Computed values

DFT-r2SCAN gives GdScGe₂O₇ (#5) (remark: the magnetic order is undecided) a magnetization M of 0.64 Bohr magnetons per atom.